DFT-HSE06 predicts that Hf-site Rh in ordered Hf0.5Zr0.5O2 (space group #7) (polar orthorhombic phase, Hf and Zr in alternate (001) planes, charge 0, spin 1/2, about C1 symmetry, nucleus: Rh with 6 O at 1.94 to 2.09 Å, part of the defect and with the most spin) (remark: transition-metal guests' couplings missed their lab check; the orbital term is left out, and may be large) has a principal ¹⁰³Rh hyperfine value (smallest in size) of 13.8 MHz, a principal ¹⁰³Rh hyperfine value (middle in size) of 23.8 MHz, a principal ¹⁰³Rh hyperfine value (largest in size) of 89.5 MHz and a core-polarization part of the isotropic ¹⁰³Rh hyperfine coupling of 14.5 MHz.